r²SCAN gives calcium manganese oxide (Ca₂Mn₃O₈) in C2/m a D_calc of 4.16 g/cc, an energy above the lowest-energy combination of other phases of -43 meV atom⁻¹ and a cohesive energy per atom of 5.34 eV atom⁻¹.
r²SCAN predicts that bismuth scandium oxide (Bi₃ScO₆) in R3̄ has a D_calc of 8.33 g/cc, an energy above the lowest-energy combination of other phases of 106 meV atom⁻¹ and a cohesive energy per atom of 4.61 eV atom⁻¹.
r²SCAN gives Ti3TaGa2N2 in P3m1 a D_calc of 7.80 g/cc, an energy above the lowest-energy combination of other phases of 59 meV atom⁻¹, a cohesive energy per atom of 5.84 eV atom⁻¹ and a density of states at the Fermi level of 0.45 per eV per atom.
r²SCAN predicts that the Mn-Co-Al compound Mn₂Co₃Al in P3̄m1 has a D_calc of 7.63 g/cc, an energy above the lowest-energy combination of other phases of 38 meV atom⁻¹, a cohesive energy per atom of 4.31 eV atom⁻¹ and a density of states at the Fermi level of 0.82 per eV per atom.